A neutral P-on-Ti antisite in a sheet of TiPBr (36 atoms per supercell) was studied in DFT-HSE06, where its calculated maximum gap around the Fermi energy equals 1.118 eV, its total spin magnetic moment of the cell equals 1 Bohr magnetons and its maximum local spin moment equals 0.127 Bohr magnetons.

Zn on the Al site in B3 AlAs (with 6.25% zinc) was studied in PBE+D3(BJ), where its calculated maximum gap around the Fermi energy equals 1.531 eV and its calculated E_LUMO − E_HOMO equals 0.000 eV. Experiment gives undoped AlAs (cubic, F-43m) a band gap of 2.16 eV (indirect).

Within HSEsol, beta-Si3N4 is found to have a calculated maximum gap around the Fermi energy of 5.707 eV and a calculated E_LUMO − E_HOMO of 5.707 eV. Experimentally, Si3N4 (amorphous) has a band gap of 5.0 eV (approximate value).

Within PBEsol+D3(BJ), CdZnSnO4 (space group Imma) is found to have a calculated maximum gap around the Fermi energy of 0.441 eV and a calculated E_LUMO − E_HOMO of 0.441 eV.